DFT results

formula & system & theory & remark & mean length of the bonds involved in the stretch [Å] & k$_{∥}$ (Cartesian, interatomic, along the bond) [eV/Å²] \\
\hline
OH-terminated α-cristobalite SiO$_{2}$(101) with 4.9 single Si-OH groups per nm² & band of the Si-O stretch of OH bonded to Hf and Si (one mode per cell) at the reacting site after the step Hf-O-H* + SiCl4 → Hf-O-SiCl3* + HCl (earlier: HfCl4 binds at O-H and loses Cl as HCl, then H2O replaces the grafted group's Cl with OH, releasing HCl (three times)), computational cell 1.6 nm² in area & r²SCAN+rVV10 & the product may have lower forms & 1.672 & 19.5 \\